First-principles data

formula	symmetry	theory	remark	E_form [eV per atom]
W₃MoTe₇Se	Pm	GGA-PBE	doubtful: it includes the strain energy of another functional's geometry	-0.12